Simulation summary

crystal & symmetry & method & remark & calculated band gap [eV] \\
\hline
C$_{2}$H$_{4}$N$_{4}$ & Cc & hybrid DFT (HSE06) & - & 6.8 \\
C$_{16}$H$_{12}$ClFN$_{2}$ & P$\bar{1}$ & hybrid DFT (HSE06) & - & 2.7 \\
Mn$_{3}$RuTi$_{4}$ & P4/mmm & DFT (r2SCAN) & - & 0.0 \\
NpO$_{6}$Rb$_{2}$Zr & Fm$\bar{3}$m & DFT (r2SCAN) & - & 2.1 \\
Nd2TeS2 & P-3m1 & hybrid DFT (HSE06) & 4f levels left out & 2.4 \\
yttrium ruthenate pyrochlore & - & GW (G0W0 from HSE06) & - & 1.7 \\
Ti2Rh2BiSb & Pm & hybrid DFT (HSE06) & - & 1.4 \\
AuBaScSe$_{3}$ & Cmcm & r²SCAN+rVV10 & - & 1.1 \\
Au$_{2}$NaTe$_{2}$Tl & P$\bar{3}$m1 & hybrid DFT (HSE06) & - & 0.0 \\
Ge$_{2}$SrZn & Cmcm & DFT (r2SCAN) & - & 0.0 \\
PuOsH5 & Cmcm & hybrid DFT (HSE06) & - & 2.3 \\
AuCaPdSi$_{2}$ & I$\bar{4}$m2 & DFT (r2SCAN) & - & 0.0 \\
Li3NpSe4 & P2/c & hybrid DFT (HSE06) & - & 0.7 \\
CsScP2S7 & C2 & r²SCAN+rVV10 & - & 2.3 \\
CrF$_{4}$Na & P2$_{1}$/c & r²SCAN+U & - & 3.3 \\
BaCl$_{5}$CsLi$_{2}$ & P4/mmm & hybrid DFT (HSE06) & - & 6.3 \\